Simulation summary

PbFe [P6/mmm, No. 191] was studied in WC, where its calculated band gap equals 0.00 eV. Within DFT (LDA), WTi3C4 [I4/mmm] is found to have a mean density of states in a window of roughly ±0.4 eV centred on EF of 0.305 states/eV per atom.